Simulation summary

Sr3LaMn4O12 (Pmm2) was studied in HSE06 hybrid DFT, where its computed band-gap energy equals 0.00 eV.

BaPt2Bi2 (I4/mmm) was studied in r2SCAN+rVV10, where its real permittivity ε′ at 633 nm equals -5.3 and its imaginary part of the dielectric function at 633 nm equals 11.